Computed values

transition-state theory with Eckart tunneling on ωB97M-V//ωB97X-D3(BJ) predicts that the gas-phase ligand exchange Cu(dmap)2 + SiH2I2 → Cu(dmap)I + SiH2IOCH(CH2N(CH3)2)(CH3) (dmap: 1-dimethylamino-2-propoxide) (remark: not checked against measurements; part of the path wasn't followed, so the barrier may be higher; overstated, as the saddle lies below the reactants) has a log₁₀ reaction probability per collision (100 °C, high-pressure limit) of -0.1, a log₁₀ reaction probability per collision (200 °C, high-pressure limit) of -0.9, a log₁₀ reaction probability per collision (300 °C, high-pressure limit) of -2.0 and a log₁₀ reaction probability per collision (400 °C, high-pressure limit) of -2.7.
HSE06 on r²SCAN geometries gives an extra Zn atom in amorphous SnO2 (Fermi level at mid-gap) (remark: not checked against measurements; a learned potential made the glass) a preferred charge state of 2 e.
r²SCAN+rVV10 gives a short-circuited IrO₂(100)/Hf₀.₅Zr₀.₅O₂(001)/IrO₂(100) capacitor with a polar Pca2_1 film and O-terminated electrodes (8 cation planes thick, ordered alloy, rutile IrO2 strained to fit the film, abrupt single-domain model, polarization counted from cubic fluorite, with 1/2 O added and 1/2 H added for each outermost cation at its top interface) (remark: not checked against measurements; sensitive to spin) a ΔΦ_Bn (mean of top and bottom interfaces, up minus down polarization) of 0.95 eV.
DFT-r2SCAN predicts that an O atom (bonded to 1 Ga and 3 Zn; 3.74 Å from the defect) at interstitial H (charge -1; as H on metal; nearest metals Zn at 1.6 Å, Zn at 1.8 Å, Ga at 3.1 Å, Ga at 3.1 Å and Zn at 3.3 Å) in a-GaZnO (Ga:Zn = 1:1) (remark: not checked against measurements; a learned potential made the glass; usually not the lowest form at this charge; without the cell's charged background, about 0.2 eV higher per unit of positive charge; with the core hole its sign may differ) has an O 1s BE shift (initial state only) vs. mean O BE of the defect-free film of -0.27 eV and an initial-state O 1s core-level shift (CLS) from the same atom's binding energy in the pristine structure of -0.18 eV.
harmonic transition-state theory on rev-vdW-DF2 predicts that the reaction H2* + Cl* → HCl* + H* on Si-terminated tetragonal WSi2(112) precovered with 8.0 Cl per nm² (1.24 nm² cell) (remark: this method missed its lab check on clean surfaces' barriers; the surface itself rearranges; the layer rearranges into a lower form than its reference; the layer has a lower arrangement that the search missed; the barrier may be too high, as the path starts above the reactants' lowest state; may include a further rebuilding of the surface; DFT didn't follow the whole path) has a log10 k_fwd (s⁻¹ per site, unit coverages) at 200 °C of -5.6, a log10 k_fwd (s⁻¹ per site, unit coverages) at 300 °C of -3.1 and a log10 k_fwd (s⁻¹ per site, unit coverages) at 400 °C of -1.3.
DFT-r2SCAN gives an O atom (bonded to 1 In, 1 Ga and 1 Zn; 1.89 Å from the defect) at interstitial H (charge +1; as a hydroxyl; nearest metals Zn at 2.4 Å, Zn at 2.5 Å, Zn at 2.6 Å, Ga at 2.9 Å and Zn at 3.2 Å) in amorphous In-Ga-Zn oxide (In:Ga:Zn = 2:1:3) (remark: such values missed their lab check; a learned potential made the glass; includes a lasting rearrangement of the glass) a ¹⁷O quadrupole coupling C_Q (eQV_zz/h) of -3.18 MHz and an asymmetry η_Q of the quadrupole coupling tensor of 0.82.
r²SCAN-D4/SMD//B3LYP-D4 gives H₂O + Ge(OH)₃(NHGeF₃) → Ge(OH)₃(NH₂) + GeF₃(OH) (in water) (undissociated molecules at 1 mol/L in pure water, no explicit solvent) (remark: checked against only a few measurements) a reaction Gibbs energy Δ_rG at 25 °C of -9.8 kJ mol⁻¹.
harmonic transition-state theory on optB88-vdW//rev-vdW-DF2 predicts that CC(O)O* dissociation into CO₂* and C* on Ru(10-15) with 14.8 preadsorbed O atoms per nm² (1.35 nm² cell) (remark: the same calculation in rev-vdW-DF2 missed its lab check on clean surfaces' barriers; the surface itself rearranges; the layer rearranges into a higher form than its reference, and a lower one may exist; the search may have missed a lower arrangement of the layer) has a log10(k_rev/s⁻¹) at 300 °C, per site at unit coverages of -7.0.
DFT-HSE06 predicts that the bismuth-sulfur pair (Bi_Si–S_Si) in diamond cubic elemental silicon (charge 0, spin 1/2, about Cs symmetry, nucleus: Si with 1 S at 2.30 Å and 3 Si at 2.33 to 2.36 Å, 4.0 Å from the atom with the most spin) (remark: probably depends on the cell's size; the isotropic part lacks core polarization) has an eigenvalue of A(²⁹Si) closest to zero of -9.33 MHz, a ²⁹Si A-tensor principal component of second-largest magnitude of -9.71 MHz and a largest-magnitude principal value of the ²⁹Si hyperfine tensor of -34.1 MHz.
r²SCAN ΔSCF on r²SCAN+rVV10 geometries predicts that a surface Ti atom (bonded to 5 N, and to Cl of the adsorbate; 0.1 Å above the adsorbate-free surface's top heavy atom; one of 2 alike) beside the adsorbed product of the step TiCl3* → TiCl2* + Cl* (earlier: TiCl4 dissociates at its bond to Cl) on pristine TiN (100) facet (coverage 0.86 per nm²) (remark: its lab check passed, but had no case like this; the product may have lower forms) has an E_B(Ti 2p3/2) − E_B(substrate Ti 2p3/2) of 0.59 eV, a Ti 2p3/2 core-level shift excluding final-state screening, relative to the same line of the substrate of 0.65 eV and a core-hole screening contribution to the Ti 2p3/2 BE shift relative to the substrate signal of -0.06 eV.
DFT-HSE06 gives an O vacancy with 2 F atoms added near the interface between amorphous Al₂O₃ and β-Ga₂O₃(-201) (1.1 Å into the β-Ga2O3 from interface 1) (remark: one site in one model; not checked against measurements) an energy required to remove 2 F as free atoms, with the charge staying at 0 of 7.10 eV and a binding energy (positive if bound) relative to 2 free F atoms (Fermi level at the CBM of β-Ga2O3) of 7.10 eV.
DFT-HSE06 gives interstitial hydrogen in amorphous indium magnesium oxide (In:Mg = 5:1) (mean over 5 sites with 2 In + 1 Mg around the hydroxyl's O, Fermi level at the conduction band minimum, against ½H2) (remark: a learned potential made the glass; not checked against measurements) a defect formation energy, q = +1 of -0.99 eV.
a collision-limit estimate on ωB97M-V//PBE0-D3(BJ) gives the gas-phase reaction Ge(C5Me5)2 → Ge(C5Me5) + C5Me5 (remark: not checked against measurements) a log10 of an upper bound on the high-pressure rate constant in s⁻¹ at 200 °C of -7.1, a log10 of an upper bound on the high-pressure rate constant in s⁻¹ at 300 °C of -2.4 and a log10 of an upper bound on the high-pressure rate constant in s⁻¹ at 400 °C of 1.0.
DFT-PBEsol gives m-phase Hf₀.₅Zr₀.₅O₂ (P21/c), Mg dopant at 3.12% of cation sites, O vacancies at 1.56% (charge-compensating) and 1.56% (uncompensated) of O sites (stress-free, one quasi-random Zr16Hf15MgO62 cell) (remark: not checked against measurements) a ⟨ε^S⟩, static relative permittivity of 19.2, an average high-frequency dielectric constant ε_∞ of 5.25, a lowest principal static κ at fixed strain of 16.0, an ε_2^S (static, ε_1^S ≤ ε_2^S ≤ ε_3^S, principal values) of 20.0 and a highest principal component of the static clamped-strain permittivity of 21.7.
optB86b-vdW on r²SCAN geometries predicts that scandium diffusing by the vacancy mechanism in dititanium nitride (Ti₂N) (P4₂/mnm, No. 136) (on Ti's site, paired with a vacancy of Ti, rich limits set by the pure elements or spontaneous vacancies, ignoring other compounds) (remark: the same calculation in r2SCAN missed its lab check; diffusion in real samples may be far faster) has a Q with thermal equilibrium vacancies (Ti-rich limit) of 6.13 eV and a Q with thermal equilibrium vacancies (N-rich limit) of 3.96 eV.
LAK on r²SCAN geometries predicts that a Zn atom (bonded to 3 O; 3.67 Å from the defect) at an O vacancy holding one H (charge +1; as H on metal; the missing O was bonded to 3 Ga; nearest metals Ga at 1.8 Å, Ga at 1.9 Å, Ga at 2.5 Å, Zn at 3.4 Å and Zn at 3.6 Å) in a-GaZnO (Ga:Zn = 1:2) (remark: such values missed their lab check; a learned potential made the glass; includes a lasting rearrangement of the glass) has a nuclear quadrupole coupling constant C_Q of ⁶⁷Zn of 49.2 MHz.
ωB97M-V//ωB97X-D3(BJ) gives the gas-phase ligand exchange Pt(CH3)3Cp + Si2H6 → PtH(CH3)2Cp + CH3SiH2SiH3 (remark: not checked against measurements) a Δ_rH(298 K) of -54.9 kJ mol⁻¹, a molar Gibbs energy change on reaction at 100 °C and a pressure of 1 bar of -61.3 kJ mol⁻¹, a molar Gibbs energy change on reaction at 200 °C and a pressure of 1 bar of -63.2 kJ mol⁻¹, a molar Gibbs energy change on reaction at 300 °C and a pressure of 1 bar of -65.1 kJ mol⁻¹ and a molar Gibbs energy change on reaction at 400 °C and a pressure of 1 bar of -67.1 kJ mol⁻¹.
DD-r²SCAN predicts that an yttrium-on-tin substitution in cassiterite (stannic oxide) (net spin 2 μB at charge +1 and 1 μB at charge 0) has a trap level E_t − E_v (0/+) of 0.96 eV and a trap depth E_c − E_t (0/+) of 3.03 eV.
TASK predicts that interstitial O near the interface of amorphous Al2O3 on amorphous InGa3Zn2O8 (4.4 Å into the amorphous InGa3Zn2O8 from interface 1, bonded to 1 In + 2 O at charge +2, bonded to 1 Ga + 1 In + 1 Zn at charge -2) (remark: one site in one model; one charge is only metastable; the glass itself may hold the carrier; its depth differs with its charge; the same calculation in HSE06 missed its lab check) has a defect level (+1/0) above E_V of a-InGa₃Zn₂O₈ of -0.08 eV.
LAK on r²SCAN geometries predicts that Zn₂SnO₄ (P₄₁₂₂) with W replacing 25% of the Sn atoms, i.e. 3.1×10²¹ W atoms per cm³ (periodic array of neutral dopants, at the undoped r2SCAN lattice, no spin-orbit coupling) (remark: the same calculation in HSE06 missed its lab check; dopant states pin the Fermi level, so the carrier count is an estimate) has an optical band gap widening of the undoped host with the same number of electrons in the rigid-band model of 0.217 eV, a m*_opt (undoped host, rigid bands, same electron concentration) of 0.286 m₀ and an unscreened plasma energy E_p for an equal density of conduction electrons in the frozen band structure of the undoped crystal of 0.545 eV.
RPBE on r²SCAN geometries gives Sb migration by the interstitial mechanism in NbC (Fm-3m) (remark: not checked against measurements; the ideal crystal is unstable in this method) an energy cost of the true interstitial over the most stable form, where it replaces a host atom on its site of 3.09 eV.
HSE06+rVV10 on r²SCAN+rVV10 geometries gives individual Sc atom on a free-standing 1H-WSe₂ monolayer in which O occupies one Se site of the upper Se plane (remark: the same calculation in r2SCAN+rVV10 missed its lab check) a depth of the deepest binding site below the free-atom energy (positive if bound) of 2.93 eV, a saddle-point energy for passing through, measured from the free-atom limit of -0.03 eV, a most favourable site energy, adatom on the perfect sheet taken as zero of -1.75 eV and a transition-state energy for passing through the sheet, relative to an adatom on the pristine sheet of 1.15 eV.
HSE06-D3(BJ)//r²SCAN+rVV10 predicts that the reaction In* + F* + CH3SH(g) → In(SCH3)* + HF(g) at a top In atom (originally bonded to 6 F) on InF3(01-12) (1.17 nm² cell) (remark: not checked against measurements) has a reaction energy ΔE for taking up the ligand of -0.49 eV.
binary-encounter-Bethe (BEB) theory on G0W0 levels//ωB97X-D3(BJ) predicts that gaseous Ni(CO)2(N2) (name: dicarbonyl(dinitrogen)nickel) (remark: not checked against measurements) has an electron-impact ionization rate constant (Maxwellian EEDF, T_e = 2 eV) of 5.1e-16 m³/s, an electron-impact ionization rate constant (Maxwellian EEDF, T_e = 3 eV) of 3e-15 m³/s, an electron-impact ionization rate constant (Maxwellian EEDF, T_e = 5 eV) of 1.6e-14 m³/s and an electron-impact ionization rate constant (Maxwellian EEDF, T_e = 10 eV) of 7.9e-14 m³/s.